Computed values

1. TaWGe in P4/nmm, #129: r2SCAN formation enthalpy -0.04 eV per atom
2. AlAsO4 in Cmmm, #65: PBEsol formation enthalpy -2.06 eV per atom [experimental value: AlAsO4 (P3121): formation enthalpy -1431.1 kJ/mol (298.15 K)]
3. ordered Sr0.5Ca0.5AlSiO4F in C2, #5, -2.25% (010) biaxial strain: GW (G0W0 from r2SCAN) computed band-gap energy 8.41 eV
4. Sr2Sb2O5 in C2/m, #12: MACE-MPA-0 (machine-learned potential) V/N 18.5 Å3/atom
5. LuIr2Al3 in P6/mmm: BLYP (remark: doubtful: it includes the strain energy of another functional's geometry) formation enthalpy -0.84 eV per atom
6. Y3LuGa4 in Cm: HSE06 V/N 23.7 Å3/atom
7. Rb4IrO4 in C2/m, on the lattice of Cs4IrO4: vdW-DF-C09 net spin moment 0.33 Bohr magnetons per atom
8. ZnSiP2 in P-4m2, #115: PET-MAD-S 1.6+D3(BJ) (machine-learned potential) V/N 18.6 Å3/atom
9. Na5HBr3F in Cm, #8: PBEsol (remark: doubtful) harmonic mean of the directional hole effective masses 3.791 m_0
10. ScGeTe3 in P-31m, #162: PET-OMat-S+D3(BJ) (machine-learned potential) V/N 29.4 Å3/atom
11. hcp Ag in P6_3/mmc, #194, -2% (11-20) biaxial strain: HSE06 computed band-gap energy 0.00 eV [experimental value: unstrained Ag (Fm-3m): band gap 0 eV (a metal, no gap)]
12. ZnTi5 in P-6m2, #187, in the MgTi5 lattice: rVV10 N(E) within ~0.2 eV of EF 1.082 states/eV per atom
13. BaHfSe3 in P-1, #2: PBEsol Voigt–Reuss–Hill shear modulus 13.38 GPa, VRH Young's modulus 35.67 GPa, Poisson's ratio (Voigt–Reuss–Hill average) 0.333, polycrystalline longitudinal sound velocity 2.825 km s⁻¹, speed of sound (shear waves, polycrystal) 1.413 km s⁻¹, Debye temperature ΘD from the average sound velocity 156.6 K
14. Mo5Al in Cmmm, #65: PET-MAD-S 1.6 (machine-learned potential) formation enthalpy -0.05 eV per atom
15. LiHfNO in Pmmn, #59: PBEsol conduction-band effective mass 0.56 m_0
16. Cd3HgS2Se2 in R3m: PET-MAD-S 1.6 (machine-learned potential) bulk modulus 52 GPa
17. PrIrSi in P4/nmm, #129: r2SCAN (remark: doubtful: it relaxed to a cell whose proportions differ from the given one's by over 8%; 4f levels left out; 4f moments left out) computed direct gap Eg,dir 0.405 eV
18. kesterite Ag2ZnSiS4: HSE06 computed band-gap energy 2.82 eV [experimental value: Ag2ZnSiS4 (Pc): optical gap 3.28 eV]
19. MoCd4 in Im-3m, #229: LDA net spin moment 0.36 Bohr magnetons per atom
20. Ac2NOCl in I-4m2: PBEsol computed band-gap energy 0.96 eV
21. zinc blende AlP in F-43m, #216, -2.4% (111) biaxial strain: PBEsol strain energy 14.28 meV/atom, average in-plane stress (σxx + σyy)/2 (tensile > 0) -4.780 GPa
22. TiO in P-62m, #189, -2.4% (10-10) biaxial strain: GFN1-xTB (tight binding) N(E) within ~0.2 eV of EF 0.830 states/eV per atom, strain energy 10.46 meV/atom, average in-plane stress (σxx + σyy)/2 (tensile > 0) -7.619 GPa
23. ordered Rb0.5K1.5Se in P-4m2, #115: LDA V/N 35.5 Å3/atom
24. V2Ni2GeSi in P4mm: r2SCAN-L V/N 12.6 Å3/atom
25. Hg3Cd3SeTe5 in P3m1, #156: r2SCAN (remark: doubtful) lattice thermal conductivity at 300 K, averaged over x, y and z 0.898 W/m·K, κL,c(300 K) 0.770 W/m·K, directionally averaged lattice thermal conductivity at 300 K without isotope scattering 0.901 W/m·K
26. Mg2Ti3Ag in P4/mmm: WC N(E) within ~0.2 eV of EF 1.047 states/eV per atom, spin polarisation in the vicinity of the Fermi level 3.23 %, largest atomic spin magnetic moment 0.757 μB
27. InAl2NAs2 in P3m1, #156: SCAN (remark: doubtful: it includes the strain energy of another functional's geometry) formation enthalpy -0.43 eV per atom
28. La2Sr2S3OCl2 in Pm, #6: MACE-MPA-0 (machine-learned potential) (remark: without LO-TO splitting) top zone-centre optical mode 415 cm⁻¹
29. Nd2AuZnSi2 in P-6m2: HSE06 N(E) within ~0.2 eV of EF 1.055 states/eV per atom, spin polarisation in the vicinity of the Fermi level 92.11 %, largest atomic spin magnetic moment 3.560 μB
30. Na4AuIBrCl in P2/m, #10, under uniaxial strain of +1.6% in the [001] direction: r2SCAN unit-cell edge length a 7.246 Å, b-axis length 4.216 Å, cell parameter along the c axis 7.574 Å, crystallographic density Dx 4.043 g/cm3, ⟨dNN⟩ 2.944 Å, minimum distance from Au to its nearest neighbors 3.033 Å
31. Ti3Rh2Pt in P4/mmm: PBEsol (remark: without LO-TO splitting) top zone-centre optical mode 284 cm⁻¹
32. Au2Mg3 in R-3m, on the lattice of Au2Ag3: MS0 N(E) within ~0.2 eV of EF 0.315 states/eV per atom